Simulation summary

When Rb₂BiScTe₄ [P2/m, monoclinic] is calculated with r2SCAN shifted to the HSE06 gap+SOC, the calculated absorption onset relative to the band gap is 0.03 eV, the direct-transition absorption onset at α = 10 × 10⁴ cm⁻¹ is 1.81 eV, the direct optical absorption coefficient α at λ = 589 nm is 28 per μm and the maximum theoretical PV efficiency for a 0.5-micrometer-thick absorber (direct absorption only) is 31.3 %.